La3Mg3IrPt2 (P-62m, no. 189) / r2SCAN / reflection dip wavelength λ_dip: 460 nm / reflectance at the dip: 41 %